## Na3Nd2SmTe6 (space group C2/m)
r2SCAN+rVV10 results
density-of-states mass of conduction electrons: 1.1 m0
conduction band effective density of states Nc at 300 K: 3.1e+19 per cm³
ΔE to next CB: 0.28 eV
effective mass (holes): 0.62 m0
hole density-of-states effective mass: 1.1 m0
effective density of states for holes at T = 300 K: 3.1e+19 per cm³

## Ca3Ru4Ge4 (space group I-43m)
r²SCAN results
imaginary dielectric function ε2 (interband only) at 0.5 eV: 52
imaginary dielectric function ε2 (interband only) at 0.75 eV: 55
imaginary dielectric function ε2 (interband only) at 1 eV: 30
imaginary dielectric function ε2 (interband only) at 1.25 eV: 30
imaginary dielectric function ε2 (interband only) at 1.5 eV: 17
imaginary dielectric function ε2 (interband only) at 2 eV: 12